Calculated properties

| crystal | system | functional | remark | result |
|---|---|---|---|---|
| sinoite (disilicon dinitride oxide) | point defect $\mathrm{O_{N}}$, charge -2, spin 1/2, about C1 symmetry, nucleus: Si with 1 O at 1.71 Å and 2 N at 1.78 to 1.82 Å, 2.58 Å from the atom with the most spin | DFT-HSE06 | this charge is never the stable one; the isotropic part lacks core polarization | principal ²⁹Si hyperfine value (smallest in size) 89.2 MHz; principal ²⁹Si hyperfine value (middle in size) 134 MHz; principal ²⁹Si hyperfine value (largest in size) 145 MHz |
| amorphous In-Zn oxide (In:Zn = 1:5) | Zn atom (bonded to 4 O at 1.95 to 2.05 Å), defect-free, quenched sample 2 | LAK on r2SCAN geometries | such values missed their lab check; a learned potential made the glass | quadrupole coupling C_Q of ⁶⁷Zn 22.3 MHz |
| gaseous RuMeCl3⁻ | doublet, anion of: trichloro(methyl)ruthenium | ωB97M-V//ωB97X-D3(BJ) | a ground state's spin is unsure | electronic energy of the quartet relative to the doublet 0.06 eV |
| Ti(N(CH3)2)2Cl2 adsorbed on N/Ti-terminated TiN(100) | - | detailed balance with unit sticking on optB88-vdW//rev-vdW-DF2 | the same calculation in rev-vdW-DF2 missed its lab check on binding energies | log10 of the desorption rate constant in s⁻¹ (200 °C) -15.3; log10 of the desorption rate constant in s⁻¹ (300 °C) -8.7; log10 of the desorption rate constant in s⁻¹ (400 °C) -4.2 |
| H$_{2}$O precursor or reactant on an unpassivated cubic TaN (100) surface, distorted | adsorbed as the whole molecule, 0.65 per square nanometre | r2SCAN+rVV10 | this method missed its lab check; the thin slab distorts; the surface is metastable, as it has a lower form; at best metastable, as a reacted form is lower in r2SCAN+rVV10 | adsorption energy (negative if bound) -1.07 eV |
| cobalt on the Al sublattice at the Σ5 (210)[001] symmetric tilt grain boundary in L1₂-ordered Al$_{3}$Sc | areal solute density 2.68 atoms/nm² | r2SCAN + Landauer transport | this method missed its lab check on pure metals' clean boundaries; may not be converged | specific resistance added to the clean boundary's 1.05 fΩ m²; specific resistance 2.59 fΩ m²; mean electron reflection probability 59.8 %; Landauer conductance per area 0.2314 ×10¹⁵ S/m² |
| uncovered (110) face of tungsten | Cl atom (bonded to 3 W of the surface) of the adsorbed product of the step MoOCl4 → MoOCl3* + Cl*, areal coverage of 0.88 per square nanometer | r2SCAN on r2SCAN+rVV10 geometries | not fully relaxed in its magnetic state; the product may have lower forms | Bader charge of Cl (ground state) -0.63 e; Bader charge of Cl (with the core hole, counting its charge) -0.12 e; adsorbate's gain of Bader electrons with the core hole (which overstates the charge transfer) 0.52 |
| Rh(111) whose terrace holds 4.0 Cl atoms per nm² | etch step *RhCl + *Cl → RhCl2(g) (the Rh is an adatom, and takes Cl from the terrace), surface unit cell of 0.99 nm² | rev-vdW-DF2//r2SCAN+rVV10 | not checked against measurements; a higher saddle may lie on the way; its electronic state is in doubt; r2SCAN+rVV10's magnetism here may be an artefact | activation barrier 0.07 eV; reverse barrier (from the adsorbed products) 0.34 eV |